{"formula": "rhombohedral Li₂Mn₃Sb₂O₁₂", "sg": "R3̄, #148", "xc": "r2SCAN meta-GGA", "average volume per atom [Å^3/atom]": 11.5}
{"formula": "LaAuSn", "sg": "F-43m", "case": "no spin", "xc": "r2SCAN meta-GGA", "average volume per atom [Å^3/atom]": 28.2}
{"formula": "rhombohedral TlFe₂CrO₆", "sg": "R3, #146", "xc": "r²SCAN+U", "average volume per atom [Å^3/atom]": 11.0}
{"formula": "cubic Gd₃PbC", "sg": "Pm3̄m, #221", "xc": "r2SCAN meta-GGA", "average volume per atom [Å^3/atom]": 24.5}